DFT (LDA) gives a 2D slab of PtHfS2Se2 (Pm, #6) (1-layer slab) a conduction-band effective mass of 0.39 m_0. DFT-r2SCAN predicts that ordered SrBiO2Br0.5Cl0.5 (Amm2, #38) has a conduction-band effective mass of 0.67 m_0.